First-principles data

The complex formed by H in an interstitial position and H in an interstitial position in β-trisilicon tetranitride in P63/m (charge -1, spin 1/2, about Cs symmetry, nucleus: N with 3 Si at 1.71 to 1.75 Å, 1.75 Å from the atom with the most spin, mean of 2 alike, the higher in isotropic coupling's size of 2 such) was studied in DD-PBE0 on HSE06 geometries (remark: this charge is never the stable one), where its ¹⁴N Fermi contact hyperfine constant equals 40.7 MHz, its axial part b of the ¹⁴N hyperfine interaction (A∥ = a_iso + 2b) equals 1.36 MHz, its quadrupolar coupling constant C_Q for nitrogen-14 equals -2.15 MHz and its spin-up minus spin-down electron count in the atom's Voronoi cell equals 0.059 electrons.